Simulation summary

| Crystal | Symmetry | System | Theory | Calculated bandgap [eV] |
|---|---|---|---|---|
| ordered Be₂Hf₀.₂₅Ti₀.₇₅ | No. 69 | at the lattice parameters of Be₈HfZr₃ | HSE06 hybrid DFT | 0.0 |